Simulation summary

According to GGA-PBE, Ti₂PbBaO₆ (space group P4/mmm, no. 123) has a D_calc of 6.951 g cm⁻³, an average nearest-neighbor distance ⟨d_NN⟩ of 2.157 Å, a length of lattice vector a of 4.004 Å, a unit-cell parameter c of 7.992 Å and a mean bond length between the Ti site and its 6 nearest neighbours of 2.001 Å. According to GGA-PBEsol, K₂S (space group Pnma, no. 62) has a D_calc of 2.041 g cm⁻³, an average nearest-neighbor distance ⟨d_NN⟩ of 3.119 Å, a length of lattice vector a of 7.889 Å, a lattice parameter b of 4.823 Å, a unit-cell parameter c of 9.429 Å and a mean first-shell distance ⟨R⟩ for the K site of 3.167 Å. When K2S (Fm-3m) is measured, the density is 1.74 g/cm³.